Computed values

Compound & Case & Theory & Remark & Result \\
\hline
monoclinic gallium sesquioxide & S substitutional on O complexed with an O vacancy defect, charge +1, spin 1/2, on the O site with 3 Ga at a mean 1.91 Å and the O site with 3 Ga at a mean 1.91 Å, about C1 symmetry, nucleus: Ga with 5 O at 1.90 to 2.05 Å, 3.43 Å from the atom with the most spin & r2SCAN on HSE06 geometries & this charge is never the stable one; the isotropic part lacks core polarization; in a test radical the isotropic part was over 25% off the all-electron value & isotropic ⁶⁹Ga hyperfine coupling a 231 MHz; axial ⁶⁹Ga hyperfine coupling b (A∥ = a + 2b) 13.1 MHz \\
the gas-phase protolysis Al(CH3)Cl2 + HCl → AlCl3 + CH4 & - & transition-state theory with Eckart tunneling on ωB97M-V//ωB97X-D3(BJ) & this method missed its lab check on rates & log10 of the reaction probability per collision (100 °C, high-pressure limit) -6.6; log10 of the reaction probability per collision (200 °C, high-pressure limit) -6.1; log10 of the reaction probability per collision (300 °C, high-pressure limit) -5.8; log10 of the reaction probability per collision (400 °C, high-pressure limit) -5.5 \\